Calculated properties

Formula; System; Theory; Remark; Anharmonic wavenumber (Morse estimate) [cm-1]
α-cristobalite SiO2(101) surface with 4.9 single silanol groups per nm²; "band of the O-H stretch of weakly hydrogen-bonded OH bonded to Hf and Si (mixed with the O-H stretch of weakly hydrogen-bonded OH bonded to Si; one mode per cell) at the reacting site after the step O-HfBr3* + H → O-HfBr2* + HBr (earlier: HfBr4 binds at O-H and loses Br as HBr), 1.6 nm² cell"; r2SCAN+rVV10; "such values missed their lab check in r2SCAN+rVV10; the product may have lower forms; rough for a hydrogen-bonded group"; 3354